DFT results

Calculations on KNaFe2O4 [C2221] with DFT-PBE yield a maximum magnetic moment on an individual atom of 3.20 μB, a magnetization of 0.00 T and an energy advantage of parallel spin alignment over the best alternative arrangement of -639 meV per magnetic atom. Calculations on rock-salt GdSb with DFT (r2SCAN) yield a modulus of rigidity (G) of 38 GPa and a modulus of elasticity of 95 GPa. Calculations on ThPtGe [I41md] with DFT (r2SCAN) yield a net spin moment of 0.00 Bohr magnetons per atom. With hybrid DFT (HSE06), we obtain for Y2Mo2O7 [Fd-3m] a maximum magnetic moment on an individual atom of 1.10 μB, a magnetization of 0.35 T and an energy advantage of parallel spin alignment over the best alternative arrangement of 4 meV per magnetic atom. With DFT-PBE, we obtain for CsCl-type PdCa [Pm-3m] a ρ of 5.50 g/cm3, a ΔE vs. competing phases of -10 meV atom⁻¹, a crystal binding energy relative to isolated atoms of 3.47 eV/atom and an electronic density of states at the Fermi level N(EF) of 0.37 per eV per atom. Calculations on the (1 1 1) face of CuOsSc2 [Fm-3m] with DFT (r2SCAN) yield a specific surface energy of 1.67 J/m2. With DFT (r2SCAN), we obtain for Sn4Ir4Nb3 [P-43m] a V/N of 21.7 Å^3/atom. With DFT (r2SCAN), we obtain for GdPdAs [R3m] a formation energy of -1.23 eV/atom. Calculations on cubic Laves phase Os2La with DFT (r2SCAN) yield a formation energy of -0.03 eV/atom. With r2SCAN+rVV10, we obtain for CuCoO4H2 [Pmc21] (remark: the magnetic order is undecided) a maximum magnetic moment on an individual atom of 0.93 μB, a magnetization of 0.39 T, an unsigned degree of spin polarisation at EF of 16 % and an energy advantage of parallel spin alignment over the best alternative arrangement of 1 meV per magnetic atom. With DFT (r2SCAN), we obtain for CdPtLi4Ge2 [R3m] a bulk modulus K of 68 GPa. With DFT (r2SCAN), we obtain for K4MnN3 [P-1] a net spin moment of 0.00 Bohr magnetons per atom.